## non-crystalline Al2O3 on (001)-oriented In2O3 in the bixbyite structure, O atom (bonded to 2 Al at 1.80 to 1.93 Å and 1 In at 2.20 Å; 0.2 Å into the amorphous Al2O3 from the interface) in a stack
PBEsol ΔSCF on HSE06 geometries results
remark: atoms' shifts narrowly missed their lab check; one small model of the interface; includes this model's interface dipole
core-level O 1s binding-energy shift (relative to the mean line inside the bixbyite In2O3): 0.15 eV
initial-state part of the O 1s shift (relative to the mean line inside the bixbyite In2O3): -0.57 eV
final-state (screening) part of the O 1s shift (relative to the mean line inside the bixbyite In2O3): 0.72 eV

## amorphous AlOF, reaction AlBr2* + F* + SiBr4(g) → AlBr3* + SiFBr3(g) at a top Al atom (originally bonded to 4 F and 2 O), in a rebuilt form of the surface, 1.39 nm² cell
HSE06-D3(BJ)//r²SCAN+rVV10 results
remark: not checked against measurements; a state may be metastable; one site of one small amorphous model
reaction energy of the ligand's uptake: 0.33 eV

## H-terminated Si(100)-(2×1) (one H per dimer atom) after addition of 1.7 HF per nm², recoil ejection of F from the surface, kick along the outward normal to the F atom, which has 1 F-Si bond to the surface and lies 0.13 Å below the highest atom, 1.18 nm² cell at 0 K
r²SCAN molecular dynamics results
remark: this method missed its lab check on differences between elements' cohesive energies; from the kinematics of one elastic head-on hit from behind, so not a sputtering threshold
minimum He ion energy to give the threshold recoil: 13.4 eV
minimum Ne ion energy to give the threshold recoil: 7.69 eV
minimum Ar ion energy to give the threshold recoil: 8.79 eV
minimum Kr ion energy to give the threshold recoil: 12.7 eV
minimum Xe ion energy to give the threshold recoil: 17.4 eV
minimum electron energy to give the threshold recoil: 62.7 keV

## a-InGaZnO (In:Ga:Zn = 2:2:1), O atom (bonded to 2 Ga and 1 Zn at 1.83 to 2.02 Å), defect-free, quenched sample 1
LAK on r²SCAN geometries results
remark: such values missed their lab check; a learned potential made the glass
quadrupole coupling C_Q of ¹⁷O: 4.26 MHz

## Si2ON2 (space group Cmc21), Cr_Si
DFT-HSE06 results
remark: a charge may not be stable; a further charge may be stable; the carriers may be the host's own; this method missed its lab check
lowest stable charge: -4 e

## the reaction AlHBr* → AlBr* + H* on Al-terminated γ-TiAl(110)
harmonic transition-state theory on r²SCAN+rVV10//rev-vdW-DF2 results
remark: the same calculation in rev-vdW-DF2 missed its lab check on barriers; no saddle was found on the path; the slab's lower magnetic state isn't used
log10 of the forward rate constant in s⁻¹ (200 °C): 12.6
log10 of the forward rate constant in s⁻¹ (300 °C): 12.8
log10 of the forward rate constant in s⁻¹ (400 °C): 13.0
log10 of the backward rate constant in s⁻¹ (300 °C, per site at unit coverages): 7.8

## Pt7Li (space group Fm-3m)
r²SCAN with spin–orbit coupling + Boltzmann transport results
remark: the same calculation in r2SCAN missed its lab check
phonon-limited resistivity at 295 K: 14.9 μΩ cm
phonon-limited resistivity at 373 K: 18.9 μΩ cm
phonon-limited resistivity at 673 K: 32.8 μΩ cm

## solid Ti(C7H7)(C5H5) (C7H7 has SMILES C1=CC=C[CH-]C=C1), molecular crystal, space group Pnma, 4 formula units per primitive cell, hypothetical packing copied from the Zr analogue
rev-vdW-DF2 results
remark: this method missed its lab check on differences between like compounds
change in zero-point energy on sublimation: -3.2 kJ/mol